Computed values

GGA-PBEsol run on ordered ScIn₀.₅Ga₀.₅O₃ in #146, (112̄0) in-plane biaxial strain of -2% finished: unit-cell edge length c = 13.70 Å, calculated density = 5.566 g/cm3, mean distance to the closest neighbouring atom = 2.000 Å, shortest O–X distance (X in the first shell) = 1.937 Å, maximum first-shell bond length around oxygen = 2.291 Å, perpendicular strain ε⊥ along the (112̄0) normal = 1.782 %
GGA-PBEsol run on HgZnSSe in P3m1, -3.6% biaxial strain in the (10-10) plane finished: unit-cell edge length c = 19.49 Å, calculated density = 6.762 g/cm3, mean distance to the closest neighbouring atom = 2.427 Å, shortest Se–X distance (X in the first shell) = 2.411 Å, maximum first-shell bond length around selenium = 2.595 Å, perpendicular strain ε⊥ along the (101̄0) normal = 4.120 %